First-principles data

Al1 Ge1 O3 (C2/m, #12) / r2SCAN0 / calculated electronic band gap: 7.19 eV
Ag3 Au1 Ga4 Te8 (P1, #1) / r2SCAN+rVV10 / net spin moment: 0.00 Bohr magnetons per atom
ordered Sn0.5Ge0.5O2 (I41md, #109) / DFT (r2SCAN) / r2SCAN high-frequency relative permittivity: 4.13
Ca2 In1 Rh3 (P63/mmc, #194) / DFT (r2SCAN) / net spin moment: 0.00 Bohr magnetons per atom
As2 Se1 Te2 (P21, #4), temperature: 600, bands: hse06, carriers: electrons, doping: 19 / AMSET without the carriers' screening of phonons (r2SCAN's bands fitted to HSE06's, with spin-orbit coupling) / μn at 600 K from AMSET: 46 cm2/V·s / electron drift mobility along the second-best axis at T = 600 K from AMSET: 46 cm2/V·s / POP share of the total electron scattering rate at 600 K (pure crystal): 92 % / Fröhlich scattering rate for electrons in the pristine material at 600 K: 64.1 per ps / μe (n = 10¹⁹ cm⁻³, 600 K, AMSET): 39 cm2/V·s / AMSET n-type conductivity at 600 K for n = 10¹⁹ cm⁻³: 63 S/cm
Hf1 O6 Po2 (Immm, #71) / hybrid DFT (HSE06) (remark: without LO-TO splitting) / highest optical phonon frequency at Γ: 605 1/cm
Sr6Sn2NH (Fm-3m), (111) surface / DFT (r2SCAN) / E_vac − E_VBM: 3.03 eV
(110)-oriented F6 Fe1 Li1 Tl2 surface (Fm-3m, #225) / DFT (r2SCAN) / E_surf: 0.30 J m-2
Ca1 F16 O2 P2 (P-1, #2) / hybrid DFT (HSE06) / calculated Eg^dir: 6.22 eV
Ba1 Bi4 O15 Sn2 Ti2 (Cmc21, #36) / DFT (r2SCAN) / calculated density: 7.79 g/cm³ / energy relative to the most stable decomposition products: 52 meV/atom / crystal binding energy relative to isolated atoms: 5.00 eV atom⁻¹
LaBe2B3O8 (Cc) / r2SCAN+rVV10 / rigidity modulus: 124 GPa / modulus of elasticity: 306 GPa
Zr6MoCl12 (R-3) / DFT (r2SCAN) / compression modulus: 21 GPa
ordered Ga0.5Al0.5F3 (P312, #149) / DFT (r2SCAN) / E_form: -3.35 eV atom⁻¹
Hf2ZrN (Cmmm), (110) surface / DFT (r2SCAN) / work function: 3.67 eV
alpha-krypton difluoride / r2SCAN+rVV10 / calculated density: 3.77 g/cm³ / energy relative to the most stable decomposition products: -44 meV/atom / crystal binding energy relative to isolated atoms: 0.71 eV atom⁻¹ [observed: KrF2 (solid): density 3.24 g/cm³]
Be2 Pd1 Pt1 (P4/mmm, #123), spin-orbit: if heavy / the bands' velocities (r2SCAN, with PBEsol's spin-orbit correction) / Drude plasma frequency from r2SCAN, SOC-corrected where applicable: 6.72 eV
Ag1 Hf1 O6 Sr1 Ta1 (P21, #4), temperature: 300 / hybrid DFT (HSE06) / phonon thermal conductivity κph at 300 K in the best heat-conducting direction, calculated with HSE06: 2.70 W/(m·K) / mean phonon thermal conductivity κph at 300 K for isotopically pure material (Boltzmann transport, HSE06): 2.38 W/(m·K) / 4ph share of the total scattering rate of heat-carrying phonons at 300 K (HSE06 phonon BTE): 15.2 % / phonon mean-free-path at a normalised accumulated thermal conductivity of 0.5 at 300 K (Peierls–Boltzmann equation, HSE06): 4.5 nm / lattice thermal conductivity along the a axis at 300 K from the Boltzmann transport equation with HSE06: 2.70 W/(m·K) / HSE06 phonon thermal conductivity in the b direction at 300 K from Boltzmann transport theory: 2.62 W/(m·K)
(211)-oriented B4 La1 Ru1 surface (Pbam, #55) / DFT (r2SCAN) / E_surf: 1.95 J m-2
BeH2 (beryllium hydride) (P42/mnm, #136) / hybrid DFT (HSE06) / calculated Eg^dir: 5.71 eV
As1 Au2 Sb1 Te2 (Cc, #9), temperature: 300 / Boltzmann equation in r2SCAN+rVV10 / Tr(κL)/3 at 300 K from DFT (r2SCAN) and the Boltzmann transport equation: 2.59 W/(m·K) / 300 K lattice thermal conductivity (LTC) in the lowest-κ direction from r2SCAN Boltzmann transport calculations: 1.49 W/(m·K) / κL,max/κL,min at 300 K (r2SCAN, BTE): 2.29 / mean phonon Γ/ω at 300 K (r2SCAN BTE): 1.10 % / off-diagonal share of the lattice thermal conductivity at 300 K from r2SCAN Boltzmann transport: 2.00 %
Ga2 Mg6 N1 (P4/mbm, #127), spin-restricted / DFT (r2SCAN) / calculated density: 3.18 g/cm³ / crystal binding energy relative to isolated atoms: 2.62 eV atom⁻¹ / N(EF): 0.277 per eV per atom
Na1 O3 Te1 (R3, #146) / DFT (r2SCAN) / compression modulus: 87 GPa
As2 Cd1 Hg1 P2 (P41, #76), temperature: 600, bands: hse06, carriers: electrons, doping: 19 / AMSET without the carriers' screening of phonons (r2SCAN's bands fitted to HSE06's, with spin-orbit coupling) / AMSET thermopower at n = 10¹⁹ cm⁻³ and T = 600 K: -182 μV K⁻¹ / peak n-type thermoelectric power factor S²σ at 600 K from AMSET: 10.0 μW/(cm K²) / n-type PF_max at 600 K (AMSET, best axis): 13.4 μW/(cm K²) / ratio of the maximum n-type power factor along the best axis to the worst-axis power factor at the same carrier concentration (AMSET, 600 K): 2.1 / peak n-type ZT at 600 K with an assumed lattice thermal conductivity: 0.35
Bi2 Cd1 K4 (R-3m, #166) / DFT (r2SCAN) / E_form: -0.49 eV atom⁻¹